DFT results

Formula, Symmetry, experiment, Functional, Result
B2 TiPt, Pm-3m, -, r2SCAN, mass per unit volume 12.77 g/cm^3; cohesive energy 6.02 eV atom⁻¹; density of states at the Fermi energy 1.241 per eV per atom
CdIn4P4Se, R3m, -, r2SCAN+rVV10, mass per unit volume 4.94 g/cm^3; formation energy ΔEcp relative to the most competing phases 11 meV per atom; cohesive energy 3.30 eV atom⁻¹
zinc-blende BeS, F-43m, "density = 2.36 g/cm³ (ZnS type), cohesive energy = 200.8 kcal/mol, or 4.354 eV per atom (zincblende)", r2SCAN, mass per unit volume 2.35 g/cm^3; formation energy ΔEcp relative to the most competing phases -1225 meV per atom; cohesive energy 4.59 eV atom⁻¹
LiCo(PO4)(OH), P-1, -, r2SCAN+U, mass per unit volume 3.72 g/cm^3; formation energy ΔEcp relative to the most competing phases 5 meV per atom
Y8As3S4, C2/m, -, r2SCAN, mass per unit volume 4.95 g/cm^3; formation energy ΔEcp relative to the most competing phases 20 meV per atom; cohesive energy 5.50 eV atom⁻¹; density of states at the Fermi energy 0.36 per eV per atom
defect chalcopyrite ZnGa2Te4, -, "density = 5.67 g/cm³ (defect chalcopyrite, structure assignment uncertain)", r2SCAN, mass per unit volume 5.51 g/cm^3; formation energy ΔEcp relative to the most competing phases -16 meV per atom; cohesive energy 2.79 eV atom⁻¹
Ti2Tc3, I4/mmm, -, r2SCAN, mass per unit volume 8.78 g/cm^3; formation energy ΔEcp relative to the most competing phases -23 meV per atom; cohesive energy 6.13 eV atom⁻¹; density of states at the Fermi energy 0.41 per eV per atom
Nb2RuB2, P4/mnc, -, r2SCAN, mass per unit volume 8.64 g/cm^3; formation energy ΔEcp relative to the most competing phases 32 meV per atom; cohesive energy 6.98 eV atom⁻¹; density of states at the Fermi energy 0.54 per eV per atom